Calculated properties

compound & symmetry & method & result \\
\hline
orthorhombic La$_{2}$Zn$_{3}$Si & #69 & r2SCAN & plasma energy ħω_p 2.46 eV; rms band velocity at the Fermi level 2.92 ×10⁵ m/s; ρ$_{0λ}$ product 26.2 ×10⁻¹⁶ Ω m²; ω$_{p}$,min 2.05 eV; ω$_{p}$,max 2.65 eV; product of resistivity and electron mean free path along the most favourable axis 21.2 ×10⁻¹⁶ Ω m² \\
Rb2KWO3F3 & Fmm2 & r2SCAN & abs(C$_{Q}$) for K 1.79 MHz; highest K NQR frequency 0.988 MHz; V$_{zz}$(W) -77.9 ×10²¹ V/m²; W quadrupolar asymmetry parameter η$_{Q}$ 0.53 \\
cubic MgMnPdAu & #216 & r2SCAN & orbital-resolved DOS at E$_{F}$ for Mn 3d (eV⁻¹ per Mn atom) 0.20; orbital-resolved DOS at E$_{F}$ for Pd 4d (eV⁻¹ per Pd atom) 0.13; orbital-resolved DOS at E$_{F}$ for Au 5d (eV⁻¹ per Au atom) 0.052 \\
SrGa2H2 & P-3m1 & r2SCAN & shortest Ga–H bond length 1.67 Å; shortest Sr–H bond length 2.58 Å \\